According to rev-vdW-DF2, CH2CH* on Cu(111) has a minimum adsorbate–surface C–Cu distance of 1.98 Å, a longest C-H bond length in the adsorbate of 1.12 Å and a C-C bond length of the adsorbed species of 1.38 Å.